Calculated properties

| Compound | Space group | System | Functional | Result | measured |
|---|---|---|---|---|---|
| KBaHgBi | F-43m | - | hybrid DFT (HSE06) | ΔEf -0.70 eV/atom | - |
| GdRhAs | I4_1md | - | DFT (r2SCAN) | cell volume per atom 20.2 Å³/atom | - |
| PaOsSe4 | P2/m | - | r2SCAN+rVV10 | crystallographic density Dx 8.50 g cm⁻³; formation energy with respect to competing phases 154 meV/atom; cohesive energy (E_coh) 5.20 eV/atom; DOS at the Fermi level 0.53 per eV per atom | - |
| MnPd2Cu | Fm-3m | - | DFT (r2SCAN) | ΔEf -0.35 eV/atom | - |
| TlSr2TaO6 | I4/m | - | DFT (r2SCAN) | ΔEf -2.66 eV/atom | - |
| silver(I) telluride | P2_1/m | - | DFT (PBE) | crystallographic density Dx 3.62 g cm⁻³; formation energy with respect to competing phases 85 meV/atom; cohesive energy (E_coh) 2.46 eV/atom | density = 8.5 g/cm³ (monoclinic); Ag2Te (P21/c): cohesive energy = 2.82 eV per atom (heats of formation) |
| copper chromium diselenide | R3m | - | DFT (PBE) | crystallographic density Dx 5.86 g cm⁻³; formation energy with respect to competing phases 59 meV/atom; cohesive energy (E_coh) 3.58 eV/atom | - |
| BaCu2In2Se5 | P222_1 | - | HSEsol | ΔEf -0.90 eV/atom | - |
| CsCoH3 | P6_3/mmc | - | DFT (r2SCAN) | crystallographic density Dx 4.24 g cm⁻³; formation energy with respect to competing phases -24 meV/atom; cohesive energy (E_coh) 2.71 eV/atom; DOS at the Fermi level 0.05 per eV per atom | - |
| LuY2Pd3Bi3 | I-4m2 | - | r2SCAN+rVV10 | crystallographic density Dx 9.87 g cm⁻³; formation energy with respect to competing phases 1 meV/atom; cohesive energy (E_coh) 4.83 eV/atom | - |
| Mn2Co2B | Ibam | - | DFT (r2SCAN) | crystallographic density Dx 7.36 g cm⁻³; cohesive energy (E_coh) 4.58 eV/atom; DOS at the Fermi level 0.44 per eV per atom | - |
| Ca4Cu3Zn2P5 | P6_3/mmc | (0001) facet | DFT (r2SCAN) | surface formation energy 0.58 J/m^2 | - |
| Li2Mn2OSe2 | I4/mmm | - | DFT (r2SCAN) | cell volume per atom 16.6 Å³/atom | - |
| WRuB4 | P-6m2 | - | DFT (r2SCAN) | cell volume per atom 9.2 Å³/atom | - |
| Na3AgTe2 | R-3c | - | hybrid DFT (HSE06) | calculated E_gap 2.58 eV | - |
| K2HfIrO6 | Fm-3m | - | DFT (r2SCAN) | cell volume per atom 12.8 Å³/atom | - |
| Hf2GeSiO8 | I-4 | - | DFT (r2SCAN) | cell volume per atom 10.0 Å³/atom | - |
| Ir2TiGa | I4/mmm | - | DFT (r2SCAN) | cell volume per atom 14.4 Å³/atom | - |
| Na5Ag3F8 | R-3m | - | hybrid DFT (HSE06) | calculated direct gap Eg^dir 3.79 eV | - |
| Hg2SnSe4 | Pmn2_1 | - | DFT (r2SCAN) | calculated E_gap 0.73 eV | - |
| BeGeF4 | P21/m | - | HSE06+D3 | total (electronic + ionic) dielectric constant 18.0 | - |
| K5CuSb2 | R-3m | - | r2SCAN+rVV10 | cell volume per atom 34.9 Å³/atom | - |
| CuGeBr3 | R-3c | - | vdW-DF-cx | crystallographic density Dx 4.70 g cm⁻³; formation energy with respect to competing phases 72 meV/atom | - |
| HfTaN2 | P6_3/mmc | - | DFT (PBE) | crystallographic density Dx 14.35 g cm⁻³; formation energy with respect to competing phases 121 meV/atom; cohesive energy (E_coh) 7.55 eV/atom; DOS at the Fermi level 0.46 per eV per atom | - |